Calculated properties

crystal	system	functional	remark	EB(Mo 3d5/2) (EF = 0, calibrated to one experimental line) [eV]	Mo 3d5/2 chemical shift referenced to the substrate's own Mo 3d5/2 line [eV]
clean Mo(110)	surface Mo atom (bonded to H and 10 Mo, and to C and Ga of the adsorbate; 0.1 Å above the adsorbate-free surface's top heavy atom; one of 2 alike) beside intact adsorbed GaEt3, surface coverage 0.89 nm⁻²	RPBE ΔSCF on r²SCAN+rVV10 geometries	its lab check passed, but had no case like this; at best metastable, as a reacted form is lower	227.80	-0.10